First-principles data

| Crystal | Space group | Theory | Result |
|---|---|---|---|
| trigonal YSi₄(0001) surface | #164 | r2SCAN | γ_surf 1.11 J/m² |
| tetragonal Ti₂Mo₃S | #129 | rev-vdW-DF2 | net magnetic moment μ 0.00 μ_B/atom |